First-principles data

r²SCAN+rVV10 gives the Rh₂Ta(010) surface (Cmmm) (slab thickness = 17.9 Å) a work function of 4.9 eV.
DFT-r2SCAN predicts that the InPtTh(101̄0) surface (P6̄2m) (slab thickness = 19.5 Å) has a work function of 3.2 eV.
DFT-r2SCAN gives the N₃VZr₂(010) surface (Immm) (slab thickness = 8.9 Å) (remark: doubtful) a work function of 2.4 eV.
GAM gives the Ag₂Cu₇(001) surface (Immm) (slab thickness = 12.5 Å) a work function of 4.0 eV.
DFT-r2SCAN predicts that the Cu₂FeSc₈(110) surface (C2/m) (slab thickness = 13.4 Å) has a work function of 3.2 eV.
DFT-HSE06 predicts that the GePtZr(001) surface (Pnma) (slab thickness = 15.3 Å) has a work function of 4.1 eV.
r²SCAN+SOC gives the IrRh(110) surface (Pmmn) (slab thickness = 11.0 Å) a work function of 5.4 eV.
GAM predicts that the CaNRhSi(100) surface (P4/nmm) (slab thickness = 7.7 Å) has a work function of 3.5 eV.
DFT-HSE06 gives the B₂Mn₂Zr(100) surface (I4/mmm) (slab thickness = 10.1 Å) a work function of 4.1 eV.
DFT-r2SCAN predicts that the (001) surface of Ta2MoGe2Si4 (C2) (6.6 Å film) has a work function of 4.1 eV.
DFT-HSE06 gives a (311) film of platinum dialuminide (about 7 Å thick, with nickel in place of the outermost aluminum) a work function of 4.1 eV.
DFT-PBEsol gives the Ir₈Pd(001) surface (I4/mmm) (slab thickness = 3.8 Å) a work function of 5.8 eV.
DFT-HSE06 gives a (100) film of ZrMnPt2 (about 8 Å thick, with Co for the outermost Mn) (remark: doubtful) a work function of 4.2 eV.
DFT-HSE06 predicts that the Ag₇Pd₂(101̄0) surface (P3̄1m) (slab thickness = 8.5 Å) has a work function of 4.1 eV.
DFT-r2SCAN gives the (100) surface of ScCo4Sb2 (P42/mnm) (3.6 Å film) a work function of 4.3 eV.
WC gives the O₆Ru₂Sr(101̄1) surface (P6₃/mcm) (slab thickness = 8.3 Å) a work function of 4.5 eV.
DFT-PBEsol predicts that the Co₃Pt(100) surface (I4/mmm) (slab thickness = 5.4 Å) has a work function of 5.0 eV.
DFT-r2SCAN predicts that the CoPt₄Zn(110) surface (P4/mmm) (slab thickness = 3.9 Å) has a work function of 5.3 eV.
DFT-HSE06 predicts that the (100) surface of YCo2Ge2 (I4/mmm) (5.8 Å film) has a work function of 4.0 eV.
DFT-HSE06 gives the As₂Hf₆V(101̄0) surface (P6̄2m) (slab thickness = 6.4 Å) a work function of 3.6 eV.
BLYP predicts that the AlMg₂Pd(0001) surface (P6₃/mmc) (slab thickness = 4.3 Å) (remark: doubtful) has a work function of 2.4 eV.
r²SCAN+D3(BJ) predicts that the (10-11) surface of Ti2V4W3 (P-3m1) (10.2 Å film) (remark: doubtful) has a work function of 3.7 eV.
DFT-PBEsol predicts that the NNbTa(001) surface (P2₁/m) (slab thickness = 10.8 Å) has a work function of 3.7 eV.
DFT-r2SCAN predicts that the Sb_Se defect (site 5 of 6) in a sheet of ordered PtS₀.₅Se₁.₅ (5.56% Sb-doped) (remark: doubtful) has a work function of 6.0 eV.
r²SCAN+rVV10 predicts that a sheet of Sn2Te2Se (R-3m) (2 layers) has a work function of 4.9 eV.
DFT-r2SCAN predicts that the IrO₆Sc₂(001) surface (P4₂/mnm) (slab thickness = 9.3 Å) has a work function of 4.0 eV.
DFT-HSE06 gives the CoCu₂Ni₃(110) surface (P4mm) (slab thickness = 5.2 Å) (remark: doubtful: the cells may be in different spin or electronic states, so their differences needn't come from the stated change) a work function of 4.2 eV.
DFT-r2SCAN predicts that the Si₆TaVW(010) surface (Fmm2) (slab thickness = 11.9 Å) has a work function of 4.3 eV.
DFT-r2SCAN predicts that the Pt₂Se₃TaTe₃(010) surface (Cm) (slab thickness = 5.8 Å) has a work function of 5.0 eV.
MS-B86bl gives the S₂Sc₃Se(001) surface (Immm) (slab thickness = 22.2 Å) a work function of 2.7 eV.
HISS predicts that the Ag₄Al(110) surface (I4/m) (slab thickness = 4.5 Å) (remark: doubtful) has a work function of 3.8 eV.
DFT-r2SCAN predicts that the PdPtZn₄(100) surface (C2/m) (slab thickness = 12.2 Å) (remark: doubtful) has a work function of 3.9 eV.